DFT results

* ZrPt2Ga (P4_2/mmc): MS1 calculated Eg 0.0 eV
* Y2SeO5 (Aem2): rVV10 ΔEf -2.7 eV atom⁻¹
* Np2Rh2In (P4/mbm): r2SCAN mean atomic volume 21 Å³ per atom
* ScNb4Fe5 (P4/mmm): optB88-vdW+SOC density of states N(E) averaged over approximately EF ± 0.2 eV 0.832 states/eV per atom, maximum site-projected spin moment 1.152 Bohr magnetons, maximum on-site orbital magnetic moment (absolute value) 0.027 Bohr magnetons